DFT results

Task: estimate the HSE06 on r²SCAN geometries result for an In atom (bonded to 6 O; 2.76 Å from the defect) at interstitial H (charge -1; as a hydroxyl; nearest metals Ga at 2.4 Å, In at 2.5 Å, In at 2.6 Å, In at 2.8 Å and Ga at 3.0 Å) in amorphous InGaZnO4 of low density (4.75 g/cm³) (remark: such values missed their lab check, which had only other elements; a learned potential made the glass; it may ionize in a larger cell; metals trap two of the electrons, and in HSE06 such forms are almost never as stable as charge +1).
Answer: C_Q (e²qQ/h) of ¹¹⁵In 238 MHz